Computed values

CuZnAs (space group P-3m1), (0001) surface, 14.4 Å film by HSE06 → work function 5.20 eV
Ca2LaAu2, thin film exposing the (101) face, about 8 Å thick (on the ordered crystal's own axes) by rMS-RPBEl → work function 2.73 eV